{"formula": "calcium titanium tin oxide (CaTi2SnO6)", "sg": "Amm2, #38", "xc": "r2SCANh", "remark": "without LO-TO splitting", "highest zone-center phonon [cm-1]": 854}
{"formula": "SrCd3O4", "sg": "Imm2", "xc": "DD-r2SCANH with spin-orbit coupling", "calculated band gap [eV]": 2.10}
{"formula": "Al5As3Se3", "sg": "Cm, #8", "case": "carriers: both", "xc": "a thermal average over PBEsol's bands (fitted to HSE06's, with spin-orbit coupling)", "holes' conductivity mass on HSE06's bands [mₑ]": 0.959}
{"formula": "dysprosium copper oxide (Dy3CuO)", "sg": "Cmcm, #63", "case": "(023) facet", "xc": "r2SCAN meta-GGA", "surface energy [J/m2]": 1.23}
{"formula": "Zn2SiSe4", "sg": "I-42m, #121", "case": "temperature: 300, grain: 20", "xc": "Boltzmann equation in r2SCAN+rVV10", "mean lattice thermal conductivity at 300 K by the Boltzmann equation in r2SCAN [W/(m K)]": 7.69, "lattice thermal conductivity in its worst direction at 300 K by the Boltzmann equation in r2SCAN [W/(m K)]": 6.53, "ratio of the best direction's lattice thermal conductivity to the worst's at 300 K by the Boltzmann equation in r2SCAN": 1.53, "mean width of the phonons, as a share of their frequency, at 300 K by the Boltzmann equation in r2SCAN [%]": 0.98, "share of the lattice thermal conductivity that is tunnelling between modes at 300 K by the Boltzmann equation in r2SCAN [%]": 1.06, "mean lattice thermal conductivity in grains of 20 nm at 300 K by the Boltzmann equation in r2SCAN [W/(m K)]": 1.87}
{"formula": "calcium titanium oxide (Ca3Ti5O12)", "sg": "Ia-3d, #230", "xc": "r2SCAN meta-GGA", "density [g/cm³]": 3.70, "energy above competing phases [meV/atom]": 22, "cohesive energy [eV/atom]": 6.54}
{"formula": "Ho3TlN", "sg": "Pm-3m", "case": "(210) surface", "xc": "r2SCAN meta-GGA", "surface energy [J/m2]": 1.51}
{"formula": "barium terbium selenide (BaTb2Se4)", "sg": "Pnma, #62", "xc": "r2SCAN with the gap of HSE06, with independent particles", "film's extinction coefficient k at 365 nm": 0.28, "film's refractive index n at 365 nm": 3.31}
{"formula": "YP5O14", "sg": "Pnma", "xc": "DD-r2SCANH with spin-orbit coupling", "excess of the least direct gap over the band gap by DD-r2SCANH [eV]": 0.00}
{"formula": "intermetallic Zr4FePt(310) slab", "sg": "I422, #97", "xc": "r2SCAN meta-GGA", "work function [eV]": 3.75}
{"formula": "lanthanum cadmium oxide (La3CdO)", "sg": "Pm-3m, #221", "xc": "r2SCAN meta-GGA", "formation energy [eV/atom]": -1.42}
{"formula": "zinc chromium telluride (ZnCr2Te4)", "sg": "Fd-3m, #227", "xc": "r2SCAN+rVV10", "largest atomic moment [μB]": 3.11, "magnetisation [T]": 0.38, "size of the spin polarisation at Fermi level [%]": 63, "lead of parallel spins over the best other order [meV per magnetic atom]": 10}
{"formula": "cobalt titanium sulfide (CoTi2S4)", "sg": "C2/m, #12", "xc": "r2SCAN meta-GGA", "formation energy [eV/atom]": -1.34}
{"formula": "intermetallic PrPd2Au4", "sg": "I4/mmm, #139", "xc": "r2SCAN, from the optical spectrum", "plasma energy of the free electrons [eV]": 4.40}
{"formula": "PtAlO4", "sg": "I41md", "xc": "r2SCAN meta-GGA", "volume [Å³/atom]": 9.9}
{"formula": "zirconium molybdenum silicide (Zr2MoSi2)", "sg": "P4/mbm, #127", "case": "(221) facet", "xc": "r2SCAN meta-GGA", "work function [eV]": 4.05}